First-principles data

the transition state of the gas-phase protolysis SiH3N(CH3)2 + (CH3)2NNH2 → SiH2(N(CH3)2)(NHN(CH3)2) + H2, singlet path by ωB97X-D3(BJ) => forming-bond distance r(H–H) 1.11 Å, Mayer BO (H-H, forming) 0.44
transition state of the gas-phase protolysis WH2Cp2 + CH3CH2OH → WH(CH3CH2O)Cp2 + H2, singlet path by ωB97X-D3(BJ) => forming-bond distance r(H–H) 0.98 Å, Mayer BO (H-H, forming) 0.56